First-principles data

crystal	space group	case	experimental value	functional	remark	result
a-InGaZnO₄ model prepared by cooling at 270 K/ps	-	O atom (bonded to 1 In, 1 Ga and 1 Zn; 3.59 Å from the defect) at interstitial H (charge -1; as H on metal; nearest metals In at 1.8 Å, Zn at 2.1 Å, In at 2.8 Å, Ga at 3.1 Å and Zn at 3.3 Å)	-	LAK on r2SCAN geometries	such values missed their lab check; a learned potential made the glass; usually not the lowest form at this charge; includes a lasting rearrangement of the glass; the sign means little, as η is near 1	quadrupole coupling C_Q of ¹⁷O -4.07 MHz
isolated Zn atom on defective free-standing ML 1H-MoS₂ (one V_S, upper S sublayer)	-	TS for passing through the sheet	-	r2SCAN+rVV10	-	height above the sheet's mid-plane -2.04 Å; Bader charge of Zn 0.82 e; Hirshfeld moment of Zn 0.04 μB; net spin moment 0 μB; shortest Zn-S distance 2.13 Å; shortest Zn-Mo distance 2.61 Å
wurtzite-structure AlN with 8.33% of its cation sites occupied by La	-	(0001) growth plane, 0% biaxial strain, disorder represented by a single quasi-random Al₄₄La₄N₄₈ supercell	-	HSE06 on r2SCAN+rVV10 geometries	this method missed its lab check	computed band gap (counting any defect levels) 4.23 eV
amorphous SiO₂ with a surface OH density of 4.1 nm⁻²	-	surface Si atom (bonded to 3 O, and to O of the adsorbate; 1.2 Å below the adsorbate-free surface's top heavy atom) beside reacted MeCHO (inserted into a surface Si-O bond), adsorbed at a surface density of 0.69 × 10¹⁴ per cm²	-	HSE06 ΔSCF on r2SCAN+rVV10 geometries	its lab check passed, but had no case like this; one small patch, and a learned potential made the glass; the surface is metastable, as it has a lower form; other products may be lower	core-level Si 2p3/2 binding energy (from the vacuum level of the adsorbate-free surface, calibrated to one measured line) 108.81 eV; core-level Si 2p3/2 binding-energy shift (relative to the substrate's own line) -0.10 eV
clean Ru(0001) surface	-	tricarbonyl(2,3-dimethylbutadiene)ruthenium adsorbed on a full inhibitor layer of ethanol (bound by EtOH → C2H5O* + ½ H2; 5.7 per nm²), less one molecule per cell,, at a gas pressure of 10 Pa, in a 1.57 nm² simulation cell	-	transition-state theory on r2SCAN+rVV10	not checked against measurements; it binds more strongly between the inhibitors; with estimated vibrations	log10 of the equilibrium fractional coverage by the intact molecule, ignoring reactions (250 °C) -11.1
wurtzite AlN with C replacing N at the 180° domain wall on (213̄0)	-	inversion domain boundary (IDB*) stepping via migration of its kinks, kink spacing 2½ cells, +2% biaxial strain normal to the polar axis, q = -1, 82 Å² of wall per defect	-	PBEsol on r2SCAN+rVV10 geometries	not checked against measurements	barrier for the same area of wall without the defect 0.752 eV
single gas-phase pair of neutral O and Ir atoms	-	lowest-energy state found, μ > 0 for Ir(δ+) polarity	-	scalar-relativistic r2SCAN	-	dipole moment (0.5 Å apart) -1.31 D; dipole moment (0.6 Å apart) -1.53 D; dipole moment (0.7 Å apart) -3.89 D; dipole moment (0.8 Å apart) -3.44 D; dipole moment (0.9 Å apart) -3.13 D; dipole moment (1 Å apart) -2.77 D
NdGaO3	Pnma	-	band gap 3.8 eV (single crystal)	DD-PBE0 on r2SCAN+rVV10 geometries	4f levels left out	computed band gap 5.97 eV
CuAl2	I4/mcm	free-standing 1.84 nm thick (110) film, 17 atomic layers, both faces Al-terminated and cut 1.35 Å above the next Al layer, 300 K, current along [001]	-	DFT-r2SCAN	not checked against measurements	ballistic conductance per width 19.5 G₀/nm; ballistic conductance per cross-sectional area 0.822 ×10¹⁵ S/m²; ratio to the bulk's ballistic conductance per area 0.737; ratio to the bulk's conductivity (at the same constant relaxation time) 0.565
the gas-phase ion-pair formation e⁻ + SiHBr2 → SiHBr⁺ + Br⁻ + e⁻	-	-	-	B2GP-PLYP-D3(BJ)//ωB97X-D3(BJ)	not checked against measurements	thermochemical threshold energy at 0 K 8.32 eV
gas-phase reaction Ga(iPr-fmd) → Ga + iPr-fmd	-	iPr-fmd: N,N'-diisopropylformamidinato	-	CCSD(T)//PBE0-D3(BJ)	not checked against measurements	bond dissociation enthalpy at 298 K 354.5 kJ/mol
amorphous mixed oxide of indium, gallium and zinc in the atomic proportions 5:1:3	-	O atom (bonded to 2 In and 1 Ga; 1.73 Å from the defect) at an O vacancy holding two H (charge +2; as one H on metal and a hydroxyl; the missing O was bonded to 2 In and 1 Zn; nearest metals In at 2.0 Å, In at 2.1 Å, Zn at 2.3 Å, In at 3.2 Å and Zn at 3.3 Å)	-	HSE06 on r2SCAN geometries	such values missed their lab check; a learned potential made the glass	quadrupole coupling C_Q of ¹⁷O 3.18 MHz
oxygen diffusion along the coincidence-site-lattice interface between copper (111) and titanium-terminated TiN(111)	-	4:3 heterointerface supercell, azimuthal angle 30°, misfit strain of -2.4% and -2.4% accommodated in TiN	-	DFT-PBEsol	the same calculation in r2SCAN missed its lab check; an idealized interface	activation energy including any defect formation (along [-101]) 0.75 eV; activation energy including any defect formation (along [1-21]) 0.75 eV; activation energy in the easiest direction minus the bulk's 0.18 eV; activation energy in the easiest direction minus the bulk's, plus the segregation energy -2.87 eV
H₃PO₄ + GeH₂(OH)(SiH₃) → H₂O + P(O)(OH)₂(OGeH₂SiH₃) (in water)	-	undissociated species, c = 1 mol/L, pure H2O as implicit solvent only	-	LC-ωPBE-D3(BJ)/SMD//B3LYP-D4	checked against only a few measurements	Gibbs energy of reaction at 25 °C -15.5 kJ/mol
amorphous HfO₂ with a surface OH density of 6.7 nm⁻²	-	C atom (bonded to H, C and N; one of 2 alike) of intact adsorbed 1,3-dimethylimidazol-2-ylidene, adsorbed at a surface density of 0.84 × 10¹⁴ per cm²	-	PBEsol ΔSCF on r2SCAN+rVV10 geometries	not checked against measurements; one small patch, and a learned potential made the glass	core-level C 1s binding-energy shift (relative to C bonded to H, C and N in gaseous IMe) -0.22 eV
amorphous In-Ga-Zn oxide (In:Ga:Zn = 2:2:1)	-	O atom (bonded to 2 In and 1 Ga at 1.81 to 2.09 Å), defect-free, quenched sample 6	-	DFT-r2SCAN	such values missed their lab check; a learned potential made the glass	quadrupole coupling C_Q of ¹⁷O 5.23 MHz; field-gradient asymmetry η 0.15
Pt diffusion in bulk fcc Cu	-	-	-	RPBE	the same calculation in r2SCAN missed its lab check	energy of the substitutional Pt above the most stable state of Pt there 0.00 eV; energy of the pair of substitutional Pt and a vacancy on Cu sites above the most stable state of Pt there 0.96 eV
the reaction HCl* → Cl* + H* on Ni/Si-terminated NiSi(111) precovered with 2.6 Si per nm²	-	1.16 nm² cell	-	RPBE//rev-vdW-DF2	-	activation barrier from the adsorbed reactant 0.25 eV; reverse activation barrier from the separately adsorbed products 1.54 eV; energy of the transition state relative to the gas-phase reactant 0.28 eV; energy of the transition state less that on the clean surface, both relative to the gas 0.10 eV
a-SiCN:H with 21 at.% H (modeled as Si₄₆N₃₂C₂₆H₂₈)	-	one Ne atom	-	PBE0-D3(BJ) on r2SCAN+rVV10 geometries	not checked against measurements; the glass is a bond-switching model; in some cells the top is approximate, as no saddle converged	barrier to permeation (highest point of the easiest path through the glass, relative to the free gas, median over 5 cells) 1.03 eV
hexagonal PbTaS₂	P6₃/mmc	geometry optimized at the r²SCAN level	-	DFT-HSE06	-	product ρλ of resistivity and mean free path (constant mean free path, along a) 16.5 ×10⁻¹⁶ Ω m²; product ρλ of resistivity and mean free path (constant mean free path, along c) 47.9 ×10⁻¹⁶ Ω m²; product ρλ of resistivity and mean free path (constant mean free path, from the conductivity's mean over directions) 21.1 ×10⁻¹⁶ Ω m²
Ru substituting for Al at the Σ5 (210)[001] symmetric tilt grain boundary in CsCl-type RuAl	-	most stable site, one antisite atom per 1.19 nm²	-	DFT-r2SCAN	-	shortest Ru-Ru distance from the antisite atom 2.56 Å; shortest Ru-Al distance from the antisite atom 2.76 Å; Bader charge of the Ru antisite atom -0.05 e; Hirshfeld magnetic moment of the Ru antisite atom 0.76 μB; Voronoi volume of the Ru antisite atom 14.2 Å³
single Al adatom on the Ca-terminated (111) surface of C15-Al₂Ca	-	terminating atoms displaced, lowest energy found at the periodicity of the truncated bulk	-	RPBE + transition-state theory with r2SCAN vibrations	the same calculation in r2SCAN missed its lab check on pure metals' adatoms; uses lower magnetic states in which it wasn't relaxed; this form of the face wouldn't be stable in equilibrium	log10 of the defect's own diffusion coefficient in cm²/s at 300 °C -7.3; log10 of the surface mass-transport diffusivity δD in cm³/s at 100 °C (stoichiometric crystal) -28.5; log10 of the surface mass-transport diffusivity δD in cm³/s at 300 °C (stoichiometric crystal) -21.6; log10 of the surface mass-transport diffusivity δD in cm³/s at 400 °C (stoichiometric crystal) -19.7
hexagonal La₃TiBi₅	P6₃/mcm	geometry optimized at the r²SCAN level	-	r2SCAN + Boltzmann transport with a constant relaxation time	this method missed its lab check on Hall coefficients for a constant mean free path; without dispersion, so weakly bound layers or chains may lie too far apart; the mean Hall coefficient's sign depends on the scattering that is assumed; so anisotropic that a polycrystal's value can lie far from the mean	ordinary weak-field Hall coefficient at 295 K (negative if electron-like) (field along a) 11.0 ×10⁻¹⁰ m³/C; ordinary weak-field Hall coefficient at 295 K (negative if electron-like) (field along c) -9.33 ×10⁻¹⁰ m³/C; ordinary weak-field Hall coefficient at 295 K (negative if electron-like) (averaged over directions) 4.21 ×10⁻¹⁰ m³/C
CH₃CH* + O* → CH₃C* + OH* step on the (321) surface of Mo	-	-	-	harmonic transition-state theory on RPBE//rev-vdW-DF2	-	log10 of the forward rate constant in s⁻¹ (200 °C, per site at unit coverages) 2.4; log10 of the forward rate constant in s⁻¹ (300 °C, per site at unit coverages) 4.3; log10 of the forward rate constant in s⁻¹ (400 °C, per site at unit coverages) 5.5; log10 of the backward rate constant in s⁻¹ (300 °C, per site at unit coverages) 3.8
OH-terminated amorphous Ta₂O₅ (4.7 OH nm⁻²)	-	dicarbonyl(cyclopentadienyl)(ethyl)ruthenium adsorbed, cell footprint 1.27 nm²	-	transition-state theory on HSE06-D3(BJ)//r2SCAN+rVV10	not checked against measurements; one patch of a glass that a learned potential made; the slab has a lower form	Arrhenius activation energy of molecular desorption (250 °C) 1.23 eV; log10 of the rate constant of molecular desorption in s⁻¹ (150 °C) 3.7; log10 of the rate constant of molecular desorption in s⁻¹ (250 °C) 6.5; log10 of the rate constant of molecular desorption in s⁻¹ (350 °C) 8.4; log10 of the rate constant of molecular desorption in s⁻¹ (450 °C) 9.7
a 4-atom Ir cluster on TiN(111), with a full layer of O in the places of the next N	-	lowest heaped or upright form	-	r2SCAN+rVV10	an idealized termination	shortest Ir-Ir distance within the cluster 2.30 Å; shortest distance to a surface O atom 2.03 Å; net Bader charge on the cluster 0.52 e; net Hirshfeld spin moment on the cluster 3.8 μB; adhesion energy against the free cluster frozen in this shape (positive if bound) 3.04 eV
Cu_5 on single-layer WS₂	-	most stable structure located, not reacted with the substrate	-	r2SCAN+rVV10	this method missed its lab check	binding energy per atom against isolated adatoms (positive if bound) 1.00 eV; energy to detach one atom as an isolated adatom 1.52 eV; energy per atom relative to the bulk metal 1.69 eV; binding energy per atom against free atoms (positive if bound) 2.44 eV; energy to split into adsorbed clusters of 3 and 2 atoms 2.11 eV
B2 IrAl	Pm-3m	-	-	r2SCAN + Boltzmann transport	this method missed its lab check	phonon-limited resistivity at 295 K 3.15 μΩ cm; phonon-limited resistivity at 373 K 4.15 μΩ cm; phonon-limited resistivity at 673 K 7.70 μΩ cm
a free-standing (111) film of 5 cation layers cut from polar orthorhombic (Pca21) Hf0.5Zr0.5O2	-	polar axis c, Hf and Zr in alternate planes, with 4 H2O taken up on each face and 1 × (H⁺ taken off on the positive face and H⁺ added on the negative face) per 45 Å² cell	-	one-shot HSE06 on r2SCAN+rVV10 orbitals and geometries	not checked against measurements; some molecules are loosely bound and turn easily; sensitive to the arrangement of H	change in ionisation energy from the bare film (from the bulk band edge, mean of both faces) -1.73 eV
Mn substituting for Al at the Σ5 (310)[001] symmetric tilt grain boundary in L12 Al₃Sc	-	with 1.89 solute atoms per square nanometre	-	r2SCAN + Landauer transport	this method missed its lab check on pure metals' clean boundaries; the functionals differ widely on the added resistance; what a magnetic solute adds depends strongly on the functional; may not be converged	specific resistance of one spin channel alone (spin up) 3.98 fΩ m²; specific resistance of one spin channel alone (spin down) 3.97 fΩ m²
the reaction SiH2F* → SiHF* + H* on Ru/Si-terminated CsCl-type RuSi(110)	-	-	-	optB88-vdW//rev-vdW-DF2	not checked against measurements	reaction energy (each species adsorbed separately) 0.24 eV
reaction Si2H6* → 2 SiH3* on Si-terminated C54-TiSi2(111) precovered with 4.4 CH3CH(CH3)O per nm²	-	1.36 nm² of surface per periodic cell	-	rev-vdW-DF2	not checked against measurements; the surface itself rearranges; the layer rearranges into a lower form than its reference; an adsorbed state may be short-lived; the layer has a lower arrangement that the search missed; the search may have missed a lower arrangement of the layer	reaction energy (each species adsorbed separately) 0.76 eV